We ran HSE06+D3 on Na₂Li₂CaBi₂ (R-3m) and found that its mean atomic volume is 24.1 A^3/atom.

We ran hybrid DFT (HSE06) on CdGeTeO₆ (P312) and found that its mean atomic volume is 12.0 A^3/atom.

When K₅SnP₃ (P2₁/c) is calculated with r2SCAN+rVV10, the mean atomic volume is 29.6 A^3/atom.

When WMn₂ (P6₃/mmc) is calculated with DFT (r2SCAN), the mean atomic volume is 13.2 A^3/atom.